Computed values

Calculations on InGaAs2 (space group P4/mmm) with DFT-PBEsol yield an average DOS within approximately ±0.4 eV of the Fermi level of 0.505 states/eV per atom and an InAs–GaAs mixing energy (Fm-3m endmembers as reference) of 40.41 meV/atom.
Calculations on PuOs2Si2 (1 0 0) (space group I4/mmm, no. 139) (6.1 Å film) with PBEsol+SOC yield a work function Φ of 4.38 eV.